Calculated properties

When an O atom (bonded to 1 In and 3 Zn; 3.15 Å from the defect) at interstitial H (charge -1; as H on metal; nearest metals Zn at 1.7 Å, Zn at 1.7 Å, In at 2.6 Å, Zn at 2.8 Å and Zn at 3.0 Å) in amorphous ternary oxide containing indium and zinc in a mole ratio of 1 to 3 is calculated with LAK on r²SCAN geometries (remark: such values missed their lab check; a learned potential made the glass; usually not the lowest form at this charge; includes a lasting rearrangement of the glass), the ¹⁷O C_Q is -1.83 MHz.
We ran r²SCAN+rVV10//rev-vdW-DF2 on CH3CCH* dissociation to CH3CC* + H* at the (111) surface of copper (remark: the same calculation in rev-vdW-DF2 missed its lab check) and found that its intrinsic activation energy of the surface step, from the adsorbed reactant is 1.72 eV and its Ea,app (from the gas-phase reactant) is -0.07 eV.
When the (6 -1 1)-oriented surface of RuAl (ruthenium aluminide) (Pm-3m) (unreconstructed, vicinal to Al-ended (100), third lowest-energy edge termination in PBEsol at midway chemical potentials, whose least coordinated atom is Al with 7 neighbours, with 1 fewer Al atom per period than the crystal and its terraces would have) is calculated with r²SCAN+rVV10 on rescaled PBEsol geometries (remark: not checked against measurements; run without spin, though a magnetic state lies lower), the electron work function is 3.9 eV.
When an isolated pair of neutral Rb and Os atoms (lowest electronic state found, classical scattering by the repulsive part of the potential, Os striking Rb at rest, by laboratory energy) is calculated with scalar-relativistic r²SCAN (remark: not checked against measurements), the stopping cross section due to elastic nuclear collisions at 323 eV is 687 eV Å², the stopping cross section due to elastic nuclear collisions at 968 eV is 1350 eV Å², the stopping cross section due to elastic nuclear collisions at 3226 eV is 2570 eV Å² and the stopping cross section due to elastic nuclear collisions at 9677 eV is 4250 eV Å².
When the aqueous conversion of [In(NH3)(OH)(H2O)4]²⁺ (octahedral, singlet) to [In(NH3)(OH)(H2O)3]²⁺ (trigonal bipyramidal, singlet) (balanced by liquid water) is calculated with PBE0-D3(BJ)/SMD//B3LYP-D4 with no outer waters (remark: not checked against measurements), the ΔG⦵ at 25 °C is 18.4 kJ mol⁻¹.
When Fe4LaP12 (Im-3) (r2SCAN structure) is calculated with r²SCAN + Boltzmann transport with a constant mean free path (remark: this method missed its lab check), the apparent carrier concentration from the magnitude of the mean Hall coefficient at 295 K is 0.875 ×10²² cm⁻³ and the Hall mobility per nm of mean free path at 295 K is 1.97 cm²/Vs.
We ran DD-r²SCAN on C on B's site next to interstitial H in BN (F-43m) (in its lowest form at each charge) (remark: not checked against measurements) and found that its minimum principal component of the elastic dipole tensor, charge state +1, Fermi level at the valence band maximum (positive for expansion) is 0.2 eV, its intermediate principal value of the elastic dipole tensor (positive = expansive) for charge state +1, Fermi level at the VBM is 0.2 eV and its largest elastic dipole eigenvalue at charge +1, Fermi energy at the valence-band maximum (positive if the lattice expands) is 31.4 eV.
We ran r²SCAN+rVV10 on polar orthorhombic (Pca21) Hf0.5Zr0.5O2 with Mg on 3.12% of the cation sites and compensating vacancies on 1.56% of the O sites (clamped to the polar phase's (111) plane at +2% biaxial strain, in its own lowest orientation, one quasi-random Zr16Hf15MgO63 cell) and found that its ECN of Mg is 5.3, its mean bond length at Mg sites is 2.119 angstrom, its ECN of Hf is 6.6, its mean bond length at Hf sites is 2.138 angstrom, its ECN of Zr is 6.5 and its mean bond length at Zr sites is 2.151 angstrom.
When the aqueous cleavage of the Si-O bond of Si(OH)-O at a corner of the cube Si8O12, whose other corners bear H (a cluster model of SiO2) by HF with H3O⁺ (3 further explicit waters, etchant at 1 mol/L, its parts already together, associative path) is calculated with PBE0-D3(BJ)/SMD//B3LYP-D4 (remark: this method missed its lab check), the ΔGRC relative to isolated reactants (T = 25 °C) is 22.7 kJ mol⁻¹, the G(TS1) − G(separated reactants) for Si–F bond formation with H transfer at 25 °C is 90.4 kJ mol⁻¹, the free energy of intermediate 1 (adduct) at 25 °C with respect to the separated reactants is 36.9 kJ mol⁻¹, the free energy of intermediate 2 (an adduct) with respect to the isolated reactants at 25 °C is 55.4 kJ mol⁻¹, the relative Gibbs energy of TS3 (Si-O scission and H transfer, 25 °C, separated reactants = 0) is 67.2 kJ mol⁻¹ and the Gibbs free energy change from the separated reactants to the product complex at 25 °C is 11.4 kJ mol⁻¹.
When a C dangling bond (backed by three C) near the interface of SiO2 on diamond(111) (0.7 Å into the diamond from interface 1, total charge 0, reaction: C• + H2 → C-H + H) is calculated with RPBE (remark: one path at one site in one model; not checked against measurements), the activation energy of the forward reaction is 0.65 eV, the activation energy of the reverse reaction is 0.43 eV and the total-energy change from initial to final state is 0.22 eV.
We ran r²SCAN+rVV10 on a 5-atom Ni cluster on Si(111), with one CH3 on each top Si atom (lowest flat-lying form) (remark: may include a change of the surface itself; an atom lies within the surface; the flat form isn't level) and found that its shortest Ni-Ni distance in the cluster is 2.56 angstrom, its shortest distance to a surface H atom is 1.73 angstrom, its overall charge state of the cluster from Bader charge analysis is -1.72 e, its net Hirshfeld spin moment of the cluster is 0.0 Bohr magnetons and its metal–support adhesion energy of the whole cluster, with the free cluster held in its adsorbed shape (positive if bound) is 13.05 eV.
When gaseous SeO2Cl2 (name: dichlorodioxoselenium) is calculated with binary-encounter-Bethe (BEB) theory on Hartree-Fock orbitals with an ωB97M-V threshold (remark: not checked against measurements), the peak electron-impact TICS is 11.0 Å² and the electron energy at the ionization cross section maximum is 84 eV.
When the gas-phase dissociative electron attachment e⁻ + Si(OMe)2(OiPr) → Si(OMe)(OiPr) + OCH3⁻ is calculated with r²SCAN-D4//ωB97X-D3(BJ) (remark: not checked against measurements), the 0 K thermochemical limit for the reaction is 1.50 eV.
We ran scalar-relativistic r²SCAN on the isolated neutral Cl–Cl diatomic system (lowest electronic state found, spin-unrestricted) and found that its expectation value of the total spin-squared operator S² at r = 0.15 Å is 2.00, its expectation value of the total spin-squared operator S² at r = 0.2 Å is 2.00, its expectation value of the total spin-squared operator S² at r = 0.25 Å is 2.00, its expectation value of the total spin-squared operator S² at r = 0.3 Å is 2.00, its expectation value of the total spin-squared operator S² at r = 0.35 Å is 0.00 and its expectation value of the total spin-squared operator S² at r = 0.4 Å is 0.00.
When the aqueous reaction HOOCCOOH + Sn(OH)3(OGa(OH)2(H2O)) → Sn(OH)3(OC(O)(C(O)(OH))) + Ga(OH)3(H2O) (undissociated molecules at 1 mol/L in pure water, no explicit solvent) is calculated with ωB97M-V/SMD//B3LYP-D4 (remark: checked against only a few measurements), the ΔrG(25 °C) is -4.6 kJ mol⁻¹ and the electronic reaction energy ΔE is 9.8 kJ mol⁻¹.
We ran GGA-PBEsol on interstitial Si in ZrSi (Cmcm) (remark: the same calculation in r2SCAN missed its lab check on diffusion in compounds; a lower path may exist) and found that its migration energy Em (∥ b) is 2.66 eV and its b-axis diffusion activation energy, E_f + Em, stoichiometric crystal at 300 °C is 7.08 eV.